Cs4In2S5 in #2 by r2SCAN+rVV10 → electron DOS mass m_de 0.38 m_e, effective DOS N_c (T = 300 K) 5.9e+18 cm^-3, splitting between the lowest and second-lowest conduction bands 0.75 eV, valence-band hole effective mass 9.1 m_e, m_h* (DOS) 6.2 m_e, N_V (300 K) 3.8e+20 cm^-3
WMo3Te2Se6 in P-6m2 by r2SCAN+rVV10 → electron DOS mass m_de 2.1 m_e, effective DOS N_c (T = 300 K) 7.8e+19 cm^-3, splitting between the lowest and second-lowest conduction bands 0.00 eV, valence-band hole effective mass 0.96 m_e, m_h* (DOS) 2.4 m_e, N_V (300 K) 9.5e+19 cm^-3
Ba6RhAs2Br3 in #12 by r2SCAN+rVV10 → electron DOS mass m_de 3.8 m_e, effective DOS N_c (T = 300 K) 1.9e+20 cm^-3, splitting between the lowest and second-lowest conduction bands 0.14 eV, valence-band hole effective mass 8.3 m_e, m_h* (DOS) 15 m_e, N_V (300 K) 1.5e+21 cm^-3
RbPbScCl6 in #163 by r2SCAN+rVV10 → electron DOS mass m_de 35 m_e, effective DOS N_c (T = 300 K) 5.3e+21 cm^-3, splitting between the lowest and second-lowest conduction bands 0.00 eV, valence-band hole effective mass 14 m_e, m_h* (DOS) 20 m_e, N_V (300 K) 2.3e+21 cm^-3
MgZn2SeO6 in #15 by r²SCAN → electron DOS mass m_de 0.33 m_e, effective DOS N_c (T = 300 K) 4.8e+18 cm^-3, splitting between the lowest and second-lowest conduction bands 1.67 eV, valence-band hole effective mass 3.7 m_e, m_h* (DOS) 15 m_e, N_V (300 K) 1.5e+21 cm^-3
KNaTeO4 in #11 by r²SCAN → electron DOS mass m_de 0.66 m_e, effective DOS N_c (T = 300 K) 1.3e+19 cm^-3, splitting between the lowest and second-lowest conduction bands 1.32 eV, valence-band hole effective mass 14 m_e, m_h* (DOS) 20 m_e, N_V (300 K) 2.2e+21 cm^-3
elpasolite K2NaYF6 by r²SCAN → electron DOS mass m_de 0.56 m_e, effective DOS N_c (T = 300 K) 1.1e+19 cm^-3, splitting between the lowest and second-lowest conduction bands 1.86 eV, valence-band hole effective mass 5.5 m_e, m_h* (DOS) 19 m_e, N_V (300 K) 2.1e+21 cm^-3
Na2Au2UTe4 in #12 by r2SCAN+rVV10 → electron DOS mass m_de 5.2 m_e, effective DOS N_c (T = 300 K) 2.9e+20 cm^-3, CB1–CB2 separation within the CBM spin channel 0.12 eV, valence-band hole effective mass 0.60 m_e, m_h* (DOS) 1.5 m_e, N_V (300 K) 4.6e+19 cm^-3